{"formula": "AuCa4", "sg": "Pm-3m", "xc": "HISS", "remark": "without LO-TO splitting", "highest optical phonon frequency at Γ [cm⁻¹]": 204}
{"formula": "Al5Cu", "sg": "P2/m", "xc": "PBEsol", "remark": "without LO-TO splitting", "highest optical phonon frequency at Γ [cm⁻¹]": 347}
{"formula": "PtIr2Ti3", "sg": "P4/mmm", "case": "under biaxial strain of -2.4% in the (001) plane", "xc": "PBEsol", "remark": "without LO-TO splitting", "highest optical phonon frequency at Γ [cm⁻¹]": 296}
{"formula": "AlGa3P2Sb2", "sg": "Cmm2", "xc": "BLYP", "remark": "without LO-TO splitting", "highest optical phonon frequency at Γ [cm⁻¹]": 344}
{"formula": "WPt5", "sg": "P-62m", "case": "+2% uniaxial strain along [1-100]", "xc": "EAM (force field)", "remark": "without LO-TO splitting", "highest optical phonon frequency at Γ [cm⁻¹]": 148}
{"formula": "Ag5Cd", "sg": "F-43m", "xc": "MACE-MPA-0 (machine-learned potential)", "remark": "without LO-TO splitting", "highest optical phonon frequency at Γ [cm⁻¹]": 236}
{"formula": "Pd7Ti", "sg": "I4/mmm", "xc": "r2SCAN", "remark": "without LO-TO splitting", "highest optical phonon frequency at Γ [cm⁻¹]": 223}
{"formula": "AlIn3", "sg": "Cmmm", "xc": "PBEsol", "remark": "without LO-TO splitting", "highest optical phonon frequency at Γ [cm⁻¹]": 163}